Computed values

| Crystal | Symmetry | Theory | Remark | Mixing energy relative to SnS2 and SnSe2 in the P-3m1 structure [meV per atom] |
|---|---|---|---|---|
| Sn3Se4S2 | P-1 | LDA | doubtful: it includes the strain energy of another functional's geometry | 2.719 |